HSE06 ΔSCF on r²SCAN+rVV10 geometries gives a C atom (bonded to 3 H and N; one of 2 alike) of intact adsorbed AlH3(NEtMe2) on (101) face of alpha-cristobalite SiO2 carrying 4.9 hydroxyls per square nanometre as single silanols (coverage 0.61 per nm²) (remark: not checked against measurements) a core-level C 1s binding-energy shift (relative to C bonded to 3 H and N in gaseous AlH3(NEtMe2)) of -0.34 eV.